At the HSE06 level, a fluorine interstitial defect paired with a hydrogen interstitial defect in monoclinic ZrO2 [#14] (charge +1, spin 1/2, about C1 symmetry, nucleus: Zr with 7 O at 2.05 to 2.28 Å, 4.29 Å from the atom with the most spin) (remark: the isotropic part is numerically unsure by about 3 MHz; the isotropic part lacks core polarization) shows an A(⁹¹Zr) principal value (smallest in magnitude) of -6.53 MHz, a zirconium-91 principal hyperfine coupling (intermediate in magnitude) of -6.62 MHz and a largest-magnitude principal value of the ⁹¹Zr hyperfine tensor of -15.0 MHz.